Q: What does r2SCAN give for Cd substituting for Al (site 2 of 3) in ScIn2Al3N6 (Cm) (1 in 9)?
A: The lattice parameter a is 12.31 Å, the lattice parameter b is 3.331 Å, the c lattice constant is 7.859 Å, the average of the 4 shortest interatomic distances from the doping site is 2.215 Å and the per-atom volume change ΔV/V0 is 2.695 %.

Q: What does r²SCAN+rVV10 give for the point defect Si_As in AsOF (Cc) (1/12 substitution)?
A: The lattice parameter a is 4.539 Å, the lattice parameter b is 9.204 Å, the c lattice constant is 4.580 Å, the average of the 3 shortest interatomic distances from the doping site is 1.631 Å and the per-atom volume change ΔV/V0 is 0.394 %.

Q: What does HSE06 give for Ga3Al19In2Sb24 (P31m) (near configuration)?
A: The lattice parameter a is 7.565 Å, the c lattice constant is 28.78 Å and the d_min(In–In) is 4.368 Å.

Task: estimate the r2SCAN result for the point defect Hf_Al in B2 nickel monoaluminide (3.12% Hf doping).
Answer: lattice parameter a 2.875 Å, average of the 8 shortest interatomic distances from the doping site 2.551 Å and per-atom volume change ΔV/V0 1.190 %